the transition state of the gas-phase protolysis HfF4 + HCl → HfClF3 + HF, singlet path / ωB97X-D3(BJ) / d(H–F) of the forming bond: 1.21 angstrom / MBO of the forming H–F bond: 0.37
TS of the protolysis NbF5(g) + (CH3)2NNH2(g) → Nb(CH3N(CH3)NH)F4(g) + HF(g), singlet-state reaction / ωB97X-D3(BJ) / d(H–F) of the forming bond: 1.16 angstrom / MBO of the forming H–F bond: 0.49
gas-phase reaction HF + SiH3OSiOSiH3 → SiHF(OSiH3)2, second reactant: a molecular model of a twofold Si, which is a silylene; surface modeled: silica / ωB97X-D3(BJ) / internuclear distance R(H-F) of the ruptured bond in the reaction product: 2.48 angstrom / BO_Mayer(H–F) of the broken bond in the product: 0.00 / newly formed H–Si bond distance in the product: 1.47 angstrom / Mayer's bond order for the new hydrogen-silicon bond in the reaction product: 0.97 / newly formed Si–F bond distance in the product: 1.60 angstrom / Mayer's bond order for the new silicon-fluorine bond in the reaction product: 1.13
transition structure for the gas-phase conversion of MoOF4 and C6H5OH into MoO(OC6H5)F3 and HF, singlet path; second reactant: a molecular model of a phenolic hydroxyl; surface modeled: an oxidised carbon mask, or a resist / ωB97X-D3(BJ) / d(H–F) of the forming bond: 1.18 angstrom / MBO of the forming H–F bond: 0.45
HfF4···CH3OH precursor complex on the gas-phase protolysis pathway to Hf(CH3O)F3 + HF, singlet state / ωB97X-D3(BJ) / r(H–F) for the bond made in the reaction: 2.52 angstrom / H-F Mayer bond order (bond formed by the reaction): 0.00
TS of the protolysis TiF4(g) + CH3CH(CH3)OH(g) → Ti(CH3CH(CH3)O)F3(g) + HF(g), singlet-state reaction / ωB97X-D3(BJ) / d(H–F) of the forming bond: 1.12 angstrom / MBO of the forming H–F bond: 0.52
the product complex of the gas-phase protolysis MoF6 + (CH3)2NNH2 → Mo(CH3N(CH3)NH)F5 + HF, singlet / ωB97X-D3(BJ) / r(H–F) for the bond made in the reaction: 0.95 angstrom / H-F Mayer bond order (bond formed by the reaction): 0.89
first-order saddle point on the gas-phase potential energy surface for HF + cyclo[CH2SiH2CH2SiH2] → CH3SiH2CH2SiH2F, singlet path; second reactant: a molecular model of a carbosilane ring of two Si; surface modeled: a low-k organosilicate / ωB97X-D3(BJ) / length of the H-F bond being cleaved: 1.22 angstrom / Mayer bond index of the breaking H···F bond: 0.38 / length of the Si-C bond being cleaved: 2.13 angstrom / Mayer bond index of the breaking Si···C bond: 0.63 / d(H–C) of the forming bond: 1.33 angstrom / MBO of the forming H–C bond: 0.45
reactant complex of the gas-phase protolysis MoOF4 + HN(CH3)2 → MoO(N(CH3)2)F3 + HF, singlet state / ωB97X-D3(BJ) / r(H–F) for the bond made in the reaction: 2.53 angstrom / H-F Mayer bond order (bond formed by the reaction): 0.00
TS of the protolysis IrF6(g) + (CH3)3CNH2(g) → Ir((CH3)3CNH)F5(g) + HF(g), doublet-state reaction / ωB97X-D3(BJ) / d(H–F) of the forming bond: 1.07 angstrom / MBO of the forming H–F bond: 0.61
the transition state of the gas-phase reaction MoOF4 + B(OH)(OSiH3)2 → MoO(OB(OSiH3)2)F3 + HF, singlet path; second reactant: a molecular model of boron's hydroxyl; surface modeled: silica / ωB97X-D3(BJ) / d(H–F) of the forming bond: 1.21 angstrom / MBO of the forming H–F bond: 0.42
product complex (PC) for MoOF4 + HI → MoOF3I + HF (protolysis, gas phase), singlet state / ωB97X-D3(BJ) / r(H–F) for the bond made in the reaction: 0.94 angstrom / H-F Mayer bond order (bond formed by the reaction): 0.91
transition state for the gas-phase protolysis reaction AlF3 + HCOOH → Al(HCOO)F2 + HF, singlet-state reaction / ωB97X-D3(BJ) / d(H–F) of the forming bond: 0.96 angstrom / MBO of the forming H–F bond: 0.85